Simulation summary

orthorhombic CrB (+4.5% shear deformation between [001] and [010]) was studied in r²SCAN+rVV10, where its N(E) within ~0.2 eV of E_F equals 0.602 states/eV per atom, its mean Fermi velocity ⟨v_F⟩ equals 3.644 10⁵ m/s, its ΔE vs. the undeformed cell equals 12.60 meV atom⁻¹ and its shear stress τ equals 10.90 GPa. Within DFT (PBEsol), Ta2Ir5Co (Amm2) is found to have a N(E) within ~0.2 eV of E_F of 0.467 states/eV per atom.